Simulation summary

1. C3N in No. 65, V_N⁰ defect, supercell of 32 atoms: r2SCAN+D3(BJ) total magnetization of the cell 3 Bohr magnetons
2. Rb2MnCl5Br in No. 107, Cl_Br⁰ defect, supercell of 36 atoms: SCAN+rVV10 total magnetization of the cell 12 Bohr magnetons, largest local magnetic moment (spin contribution) 3.000 Bohr magnetons
3. CuCdAlS3 in No. 8, V_Cd⁰ defect, supercell of 36 atoms: HSE06 hybrid DFT (remark: doubtful) total magnetization of the cell 0.250 Bohr magnetons, largest local magnetic moment (spin contribution) 0.033 Bohr magnetons
4. tantalum(V) oxide in No. 65, Fe_Ta defect, substitution level 1/8: r2SCAN+rVV10 total magnetization of the cell 3 Bohr magnetons, largest local magnetic moment (spin contribution) 2.169 Bohr magnetons
5. TeS in No. 1, N_S defect (site 3 of 3), substitution level 1/12: BLYP (remark: doubtful) total magnetization of the cell 0.428 Bohr magnetons, largest local magnetic moment (spin contribution) 0.080 Bohr magnetons
6. LiScTi2O6 in No. 26, V_Li⁰ defect, supercell of 40 atoms: r2SCAN+D3(BJ)-ATM total magnetization of the cell 1 Bohr magnetons, largest local magnetic moment (spin contribution) 0.426 Bohr magnetons
7. In2BAs3 in P3m1, Fe substituting for In (site 4 of 4), 1 in 16: DFT-LDA (remark: doubtful: the moment doesn't fit the electron count, so bands are partly filled on this k-mesh) total magnetization of the cell 3.249 Bohr magnetons, largest local magnetic moment (spin contribution) 2.431 Bohr magnetons
8. Ba2CuF6 in Cmce, neutral F vacancy (12-fold site), 36-atom cell: r2SCAN0 total magnetization of the cell 3 Bohr magnetons, largest local magnetic moment (spin contribution) 0.778 Bohr magnetons